Computed values

trigonal Be₃Zn₂CdSe₃Te₃ in No. 157
functional: MACE-MPA-0 (machine-learned potential)
mean atomic volume: 24.3 A^3/atom